{"formula": "low-density amorphous InGaZnO4 (4.75 g/cm³)", "case": "O atom (bonded to 2 Ga; to 2 Ga and 1 Zn without the defect; 2.90 Å from the defect) at interstitial H (charge +1; as a hydroxyl; nearest metals Zn at 2.4 Å, Ga at 2.5 Å, Zn at 2.7 Å, Zn at 3.3 Å and Zn at 3.3 Å)", "xc": "LAK on r2SCAN geometries", "remark": "such values missed their lab check; a learned potential made the glass; includes a lasting rearrangement of the glass; the sign means little, as η is near 1", "¹⁷O quadrupole coupling C_Q (eQV_zz/h) [MHz]": 5.25}